At the DFT-PBEsol level, MgSbSe₂I in C2/m shows a hole conductivity effective mass (directional harmonic mean) of 0.928 m0, a Hill shear modulus of 20.96 GPa, an E_Hill of 52.25 GPa, a Hill-averaged Poisson ratio of 0.246 and a v_L (polycrystal) of 3.418 km/s. At the DFT (LDA) level, ZnSiN2 in R-3m shows a hole conductivity effective mass (directional harmonic mean) of 0.671 m0, a Hill shear modulus of 145.2 GPa, an E_Hill of 368.3 GPa, a c11 of 580.6 GPa and a c12 of 133.7 GPa. At the SCAN+rVV10 level, Y₃LaO₄F₄ in I4mm shows a hole conductivity effective mass (directional harmonic mean) of 2.385 m0. According to DFT-r2SCAN, ordered Sc₀.₈₇₅Al₀.₁₂₅N in P4/mmm has a hole conductivity effective mass (directional harmonic mean) of 0.351 m0. According to DFT-r2SCAN, BeNaAs in P6̄m2 has a hole conductivity effective mass (directional harmonic mean) of 0.538 m0. According to TASK, Hg₃Cd₂BeTe₆ in P3m1 has a hole conductivity effective mass (directional harmonic mean) of 0.163 m0. At the optB88-vdW level, ordered Zr₀.₅Ti₀.₅Br₄ in P2 (remark: doubtful) shows a hole conductivity effective mass (directional harmonic mean) of 1.165 m0. According to DFT-r2SCAN, CdZn4Se2Te3 in R3m has a hole conductivity effective mass (directional harmonic mean) of 0.302 m0. At the DFT-PBEsol level, ZrMgK₂S₄ in P2/m shows a hole conductivity effective mass (directional harmonic mean) of 0.587 m0, a Hill shear modulus of 29.96 GPa, an E_Hill of 74.88 GPa, a Hill-averaged Poisson ratio of 0.250 and a v_L (polycrystal) of 5.496 km/s. According to DFT-PBEsol, CuLaBaS₃ in Cmcm has a hole conductivity effective mass (directional harmonic mean) of 0.692 m0. At the DFT-PBEsol level, Sn2SSeTe2 in C2 shows a hole conductivity effective mass (directional harmonic mean) of 0.203 m0, a Hill shear modulus of 12.33 GPa, an E_Hill of 31.07 GPa, a Hill-averaged Poisson ratio of 0.260 and a v_L (polycrystal) of 2.615 km/s. At the DFT (LDA) level, YCuGeS₄ in I4̄ shows a hole conductivity effective mass (directional harmonic mean) of 1.269 m0. At the DFT-r2SCAN level, In₄ZnP₄S in R3m shows a hole conductivity effective mass (directional harmonic mean) of 0.227 m0. At the optB88-vdW level, SnTiSiGeO7 in P1 shows a hole conductivity effective mass (directional harmonic mean) of 1.599 m0. At the vdW-DF level, Al5PAs3Sb in Imm2 (remark: doubtful) shows a hole conductivity effective mass (directional harmonic mean) of 0.288 m0. At the MS-B86bl level, ordered InSe₀.₅S₀.₅ in P2/m shows a hole conductivity effective mass (directional harmonic mean) of 0.274 m0. At the DFT-r2SCAN level, CsScSe2 in C2/c shows a hole conductivity effective mass (directional harmonic mean) of 1.463 m0. According to DFT-r2SCAN, Hf2N2S in P63/mmc has a hole conductivity effective mass (directional harmonic mean) of 0.446 m0. At the DFT-PBEsol level, Sc₄Ba₃O₉ in R3̄ (remark: doubtful) shows a hole conductivity effective mass (directional harmonic mean) of 1.423 m0. At the DFT-r2SCAN level, YLaSrF₈ in C2 shows a hole conductivity effective mass (directional harmonic mean) of 2.511 m0 and a Γ-point frequency of the computational cell's topmost phonon branch of 446.9 cm^-1. According to DFT-r2SCAN, Zn₃S₂Te in P3m1 has a hole conductivity effective mass (directional harmonic mean) of 0.294 m0. According to DFT-PBEsol, ordered Cd₀.₅Hg₀.₂₅Mg₀.₂₅Se in Pmm2 (remark: doubtful) has a hole conductivity effective mass (directional harmonic mean) of 0.158 m0. According to DFT-r2SCAN, Zn5SeS3Te in Cm has a hole conductivity effective mass (directional harmonic mean) of 0.446 m0, a Hill shear modulus of 32.06 GPa, an E_Hill of 83.15 GPa, a Γ-point frequency of the computational cell's topmost phonon branch of 324.5 cm^-1, an energy of mixing ΔE_mix (reference states: Zn₅Se₄Te and Zn₅S₄Te, both in space group Imm2) of 3.513 meV per atom and a Hill-averaged Poisson ratio of 0.297. At the DFT-PBEsol level, CuAg2Al3S6 in C2 shows a hole conductivity effective mass (directional harmonic mean) of 0.544 m0, a Hill shear modulus of 24.43 GPa, an E_Hill of 66.54 GPa, a Γ-point frequency of the computational cell's topmost phonon branch of 446.1 cm^-1, an energy of mixing ΔE_mix (reference states: CuAlS₂ and AgAlS₂, both in space group P4̄m2) of 11.25 meV per atom and a Hill-averaged Poisson ratio of 0.362.